Computed values

Ni2CoSi6 in P-3m1, trigonal, neutral silicon-on-nickel antisite, 36-site supercell, all Δμ = 0 relative to the elemental phases by DFT-PBEsol (remark: doubtful) -> defect formation energy 3.22 eV